HfS2 (P-3m1) with Ta on 4.17% of the Hf sites (6.2×10²⁰ cm⁻³), bulk layered crystal, periodic array of neutral dopants, at the undoped r2SCAN+rVV10 lattice, site symmetry -3m, no spin-orbit coupling
functional: TASK on r²SCAN+rVV10 geometries
remark: not checked against measurements; another form is close in energy, and other methods may prefer it
theoretical mean energy of the majority-spin impurity band in the gap (above the valence band edge): 1.44 eV
theoretical bottom of the majority-spin impurity band in the gap (above the valence band edge): 1.35 eV
theoretical top of the majority-spin impurity band in the gap (above the valence band edge): 1.48 eV
filling of the majority-spin impurity band in the gap: 100 %
share on Ta of the majority-spin impurity band in the gap: 53 %
share on Ta's neighbors of the majority-spin impurity band in the gap: 15 %

reactant adduct in the vapor-phase protolysis step Ta(OH)3Br2 + H2O → Ta(OH)4Br + HBr, singlet
functional: ωB97X-D3(BJ)
H-Br distance (bond that the reaction forms): 2.54 Å
H-Br Mayer bond order (bond that the reaction forms): 0.03

SiH2(NHtBu)2 adsorbed on hydroxylated rutile SnO2(110), with 4.7 terminal OH and 4.7 bridging OH per nm², coverage 0.58 per nm², intact
functional: ωB97M-V//r²SCAN+rVV10
remark: not checked against measurements; depends on the slab's thickness; at best metastable, as a reacted form is lower in r2SCAN+rVV10
adsorption energy (negative if bound): -0.93 eV

amorphous Al2O3 on an amorphous InGa3Zn2O8 substrate, O atom (bonded to 2 Al at 1.70 to 1.81 Å with an angle of 156°; 4.7 Å from the defect's centre; 3.7 Å into the amorphous Al2O3 from the other interface) at an O vacancy (charge 0; 5.2 Å into the amorphous Al2O3 from the interface) in a stack
functional: r²SCAN ΔSCF on HSE06 geometries
remark: atoms' shifts narrowly missed their lab check; one small model of the interface
core-level O 1s binding-energy shift (relative to the mean line inside the amorphous Al2O3 without the defect): -1.47 eV

Ge(100)-(2×1), with one SH and one H on each dimer, and every SH on the same side of the row, band of the bend of SH bonded to Ge (the higher in wavenumber of 2 such; one mode per cell) at the reacting site before the step S-H* + SiMe3(NMe2) → S-SiMe3* + HNMe2, 1.3 nm² cell
functional: PBEsol
remark: not checked against measurements
infrared intensity (per cell, field normal to the surface): 0.5 km/mol

Sb_B–H_ad complex in free-standing monolayer h-BN
functional: HSE06
remark: such sites, shapes and spins missed their lab check
Bader charge of the Sb atom (charge -1): 0.48 e
distance from the H atom to its nearest neighbour, N (charge -1): 1.01 Å
Bader charge of the H atom (charge -1): 0.43 e

amorphous In-Ga-Zn oxide (In:Ga:Zn = 1:3:2), Zn atom (bonded to 4 O; 3.01 Å from the defect) at interstitial H (charge +1; as a hydroxyl; nearest metals Ga at 2.4 Å, Zn at 2.6 Å, Ga at 2.7 Å, Ga at 2.9 Å and Zn at 3.0 Å)
functional: r2SCAN
remark: such values missed their lab check; a learned potential made the glass
quadrupole coupling C_Q of ⁶⁷Zn: 16.8 MHz
field-gradient asymmetry η: 0.60

*PtI2 → *PtI + *I over Pt(111)
functional: RPBE//rev-vdW-DF2
activation barrier from the adsorbed reactant: 0.34 eV

vanadium mononitride [P-6m2], dissolved Sn, rich limits set by the pure elements or spontaneous vacancies, ignoring other compounds
functional: r2SCAN
remark: not checked against measurements
equilibrium activation energy of diffusion as an interstitial, from its most stable site (V-rich): 11.09 eV
equilibrium activation energy of diffusion as an interstitial, from its most stable site (N-rich): 13.80 eV

CH2 adsorbed on the CH3-precovered (6.8 nm⁻²), Co/Si-terminated CoSi(100) surface, 1.17 nm² cell
functional: rev-vdW-DF2
remark: the layer rearranges into a higher form than its reference, and a lower one may exist
shortest bond from adsorbate C to surface Si: 1.84 Å
shortest bond from adsorbate C to surface Co: 1.96 Å
C-H bond length within the adsorbate: 1.10 Å

t-HfO2 (112) slab in vacuum (P42/nmc, 8 cation layers), indexed on a 3.6 × 3.6 × 5.2 Å cell, at +3% biaxial strain, bare
functional: r²SCAN+rVV10
remark: not checked against measurements; it may have no barrier to the lower form; only metastable
surface stress along the cell's 5.19 Å edge (positive if tensile): -5.48 N/m
surface stress perpendicular to the cell's 5.19 Å edge (positive if tensile): 1.20 N/m
magnitude of the shear surface stress along the cell's 5.19 Å edge: 0.03 N/m

amorphous indium zinc oxide with an atomic In:Zn ratio of 5:1, metal with a share of the trapped electrons at an O vacancy (charge 0)
functional: HSE06 on r²SCAN geometries
remark: such values missed their lab check, which had only other elements; a learned potential made the glass; most sites may ionize in a larger cell; some sites aren't minima in HSE06; some sites include a lasting rearrangement of the glass
size of the quadrupole coupling C_Q of ¹¹⁵In (mean over 33 sites where that is In): 226 MHz
size of the quadrupole coupling C_Q of ¹¹⁵In (lowest of 33 sites where that is In): 83 MHz
size of the quadrupole coupling C_Q of ¹¹⁵In (highest of 33 sites where that is In): 478 MHz
scatter (1σ) of the size of the quadrupole coupling C_Q of ¹¹⁵In (over 33 sites where that is In): 86 MHz
size of the quadrupole coupling C_Q of ¹¹⁵In (mean over the 9 sites where it's bonded to 3 O): 266 MHz
size of the quadrupole coupling C_Q of ¹¹⁵In (mean over the 17 sites where it's bonded to 4 O): 202 MHz

bare α-Al2O3(1-102), ordered monolayer of the sulfonic acid C10H5F17O3S (R-SO3H → RSO3* + H*, R = 1H,1H,2H,2H-perfluorodecyl, H* on a surface anion), 2.05 molecules per nm², 1 per cell
functional: rev-vdW-DF2
remark: this kind of calculation missed its lab check
monolayer thickness (from the uncoated surface's top atom to the molecules', not counting H): 10.3 Å

amorphous indium zinc oxide with an atomic In:Zn ratio of 1:1, In atom (neighbours O at 2.08, 2.17, 2.22, 2.34 and 2.36 Å; H at 1.83 Å; nearest metal Zn at 2.91 Å; 1.83 Å from the defect) at interstitial H (charge -1; as H on metal; nearest metals In at 1.8 Å, In at 1.9 Å, Zn at 2.9 Å, Zn at 3.0 Å and Zn at 3.2 Å)
functional: r2SCAN
remark: such values missed their lab check, which had only other elements; a learned potential made the glass; usually not the lowest form at this charge
quadrupole coupling C_Q of ¹¹⁵In: -210 MHz
field-gradient asymmetry η: 0.81

clean Ti(0001), ordered monolayer of the thiol C12H26S (R-SH → RS* + ½ H2, R = dodecyl), 3.85 molecules per nm², 2 per cell
functional: rev-vdW-DF2
remark: not checked against measurements; r2SCAN+rVV10's magnetism here may be an artefact
work function of the uncoated surface: 4.56 eV

W [Im-3m], ordered alloy with Re on 1 of 16 W sites, neutral W15Re cell of symmetry Pm-3m, in tension along [100], other stresses relaxed
functional: r2SCAN
distance between the W-W neighbours that the load stretches most (at 0% tensile strain): 3.165 Å
distance between the W-W neighbours that the load stretches most (at 1% tensile strain): 3.197 Å
distance between the W-W neighbours that the load stretches most (at 2.5% tensile strain): 3.245 Å
distance between the W-W neighbours that the load stretches most (at 5% tensile strain): 3.327 Å
distance between the W-W neighbours that the load stretches most (at 7.5% tensile strain): 3.405 Å
distance between the W-W neighbours that the load stretches most (at 10% tensile strain): 3.481 Å